{"compound": "delafossite CuAlO2", "space_group": "R-3m", "system": "+2% uniaxial strain along [0001], other dimensions held", "method": "PET-OMat-S (machine-learned potential)", "E(ε) − E(0) [meV/atom]": 6.461, "σ (uniaxial, tension positive) [GPa]": 9.862}
{"compound": "Ba3Ca4O7", "space_group": "Immm, orthorhombic", "method": "DFT (r2SCAN)", "CBM effective mass [mₑ]": 0.72}
{"compound": "WHf2S5Te", "space_group": "P3m1, trigonal", "method": "sX-LDA", "calculated band-gap energy [eV]": 0.00}
{"compound": "Ga2NP", "space_group": "R3m, rhombohedral", "system": "+1% uniaxial strain along [1-100]", "method": "optB88-vdW", "mean density of states in a window of roughly ±0.2 eV centred on EF [states/eV per atom]": 0.078}
{"compound": "Mg2Pb3S5", "space_group": "R-3m, rhombohedral", "system": "-1% uniaxial strain along [1-100]", "method": "DFT (LDA)", "volume per atom [Å^3/atom]": 21.6}
{"compound": "TlSiS3", "space_group": "P-31m, trigonal", "system": "+1% biaxial strain in the (0001) plane", "method": "PET-OMAD-S+D3(BJ) (machine-learned potential)", "volume per atom [Å^3/atom]": 21.0}
{"compound": "Sn8PbSi", "space_group": "I-4", "system": "on the lattice of Sn8GeSi", "method": "MS-B86bl", "mean density of states in a window of roughly ±0.2 eV centred on EF [states/eV per atom]": 0.033}
{"compound": "KGaF4", "space_group": "P4/mmm, tetragonal", "method": "DFT (PBEsol)", "remark": "doubtful: the cell is unstable against strain in DFT", "stiffness matrix element C11 [GPa]": 187.5, "stiffness matrix element C12 [GPa]": 10.61, "stiffness matrix element C13 [GPa]": 18.96, "stiffness matrix element C33 [GPa]": 95.21, "stiffness matrix element C44 [GPa]": -13.90}
{"compound": "LiCuS", "space_group": "Cmcm, orthorhombic", "method": "HSE12s", "maximum phonon frequency at Γ (simulation cell) [cm⁻¹]": 362.4}
{"compound": "27R-SiC", "space_group": "R3m", "system": "+1.6% biaxial strain in the (0001) plane", "method": "EDIP (force field)", "E(ε) − E(0) [meV/atom]": 8.237, "half-trace of the in-plane stress tensor (compression negative) [GPa]": 7.800}
{"compound": "AlHf4N4", "space_group": "I4/m, tetragonal", "method": "DFT (PBEsol)", "volume per atom [Å^3/atom]": 12.1}
{"compound": "La3Zn2Ge", "space_group": "P4/mmm, tetragonal", "method": "DFT (PBEsol)", "mean density of states in a window of roughly ±0.2 eV centred on EF [states/eV per atom]": 0.954, "free-carrier plasma energy averaged over all directions [eV]": 3.888, "unscreened plasma energy in the basal plane [eV]": 4.102, "unscreened plasma frequency along c [eV]": 3.418, "ρ × λ (directional average) [10⁻¹⁶ Ω m²]": 13.87, "bulk resistivity × MFP, basal plane [10⁻¹⁶ Ω m²]": 12.32}
{"compound": "Ca2IrH5", "space_group": "I4mm, tetragonal", "method": "RPA@r²SCAN", "formation enthalpy [eV/atom]": -0.62}
{"compound": "Zr2PtPdSi2", "space_group": "P-6m2", "method": "PET-OMAD-S (machine-learned potential)", "volume per atom [Å^3/atom]": 16.8}
{"compound": "ordered In0.75Al0.25Sb", "space_group": "R3m, rhombohedral", "method": "hybrid DFT (HSE06)", "remark": "without LO-TO splitting", "maximum zone-center phonon frequency (no LO-TO splitting) [cm⁻¹]": 315}
{"compound": "MgHf3N4", "space_group": "Pm-3m, cubic", "system": "+3.6% shear strain between [001] and [110]", "method": "DFT (r2SCAN)", "remark": "without LO-TO splitting", "maximum zone-center phonon frequency (no LO-TO splitting) [cm⁻¹]": 554}
{"compound": "BS", "space_group": "P-3m1, trigonal", "system": "on the lattice of BSe", "method": "r²SCAN+D3(BJ)", "wavenumber of the lowest-lying optical phonon at the Brillouin zone centre (negative if imaginary) [cm⁻¹]": 203.7}
{"compound": "CdPbBi2", "space_group": "I-42d, tetragonal", "method": "DFT (r2SCAN)", "a [angstrom]": 6.826, "lattice constant c [angstrom]": 13.68, "density ρ [g/cm³]": 7.686, "average nearest-neighbor distance [angstrom]": 2.931}
{"compound": "TiAuGa", "space_group": "F-43m", "method": "DFT (PBEsol)", "polycrystalline Poisson's ratio ν (Hill average)": 0.333, "polycrystalline longitudinal elastic wave velocity vl [km s⁻¹]": 4.561, "polycrystalline transverse sound velocity [km s⁻¹]": 2.284, "Debye temperature from elastic constants [K]": 290.3}
{"compound": "Na4RaP2", "space_group": "R-3m, rhombohedral", "system": "-3% uniaxial strain along [1-100], other dimensions held", "method": "DFT (r2SCAN)", "remark": "without LO-TO splitting", "maximum zone-center phonon frequency (no LO-TO splitting) [cm⁻¹]": 266}
{"compound": "Ti4RuPd", "space_group": "P4/mmm", "method": "DFT (PBEsol)", "Hill shear modulus [GPa]": 81.48, "VRH-averaged elastic modulus E [GPa]": 210.3, "stiffness matrix element C11 [GPa]": 291.5, "stiffness matrix element C12 [GPa]": 104.7, "stiffness matrix element C13 [GPa]": 123.8, "stiffness matrix element C33 [GPa]": 224.3}
{"compound": "CrMo2Co6Zn3", "space_group": "Cmmm, orthorhombic", "system": "on the lattice of CrMo2Ir6Zn3", "method": "DFT (PBEsol)", "remark": "without LO-TO splitting", "maximum zone-center phonon frequency (no LO-TO splitting) [cm⁻¹]": 230}
{"compound": "Sr3Lu4O9", "space_group": "R32", "method": "hybrid DFT (HSE06)", "density ρ [g/cm³]": 7.455, "average nearest-neighbor distance [angstrom]": 2.231, "a [angstrom]": 5.872, "lattice constant c [angstrom]": 24.77, "mean distance between the Sr site and its first-shell neighbors [angstrom]": 2.554}
{"compound": "LaSc3S4", "space_group": "Pm-3m", "method": "MACE-MPA-0 (machine-learned potential)", "wavenumber of the lowest-lying optical phonon at the Brillouin zone centre (negative if imaginary) [cm⁻¹]": 69.70}